| compound | symmetry | case | method | remark | result |
|---|---|---|---|---|---|
| m-HfO2 | - | F_{i}, net magnetization 1 μB (q = 0), 0 μB (q = -1), metastable geometry for q = -1 | DD-r²SCAN | the host also self-traps holes; such values missed their lab check | vertical emission energy if radiative (hole capture at charge -1) 0.59 eV; vertical photoionization energy (hole release from charge 0) 4.12 eV |
| beta-Si3N4 | P63/m, hexagonal | P_{Si}, net magnetization 0 μB (q = +1), 1 μB (q = 0) | DD-r²SCAN | one charge is never the lowest (negative U); such values missed their lab check | vertical emission energy if radiative (electron capture at charge +1) 0.48 eV; vertical photoionization energy (electron release from charge 0) 3.77 eV; vertical emission energy if radiative (hole capture at charge 0) 3.18 eV; vertical photoionization energy (hole release from charge +1) 6.47 eV |
| diamond cubic Si | Fd-3m | C on Si's site next to interstitial Cu, net spin 0 μB at charge +1 and 1 μB at charge 0 | HISS | one charge is never the lowest (negative U); the pair isn't bound at some charges; such values missed their lab check | vertical emission energy if radiative (electron capture at charge +1) 0.10 eV; vertical photoionization energy (electron release from charge 0) 0.16 eV; vertical emission energy if radiative (hole capture at charge 0) 1.26 eV; vertical photoionization energy (hole release from charge +1) 1.32 eV |